DFT results

## pristine GaAs(001) c(4×4)β, reaction H2O(g) → OH* + H* (dissociative adsorption) at the two atoms of one dimer (bare As and bare As), central dimer of the block, 1.28 nm² surface cell
r2SCAN+rVV10 results
d(O–As) at the TS (bond formed): 2.19 Å
d(H–As) at the TS (bond formed): 1.59 Å
d(O–H) at the TS (bond cleaved): 1.63 Å
ν$_i$(TS), lower bound: 944 1/cm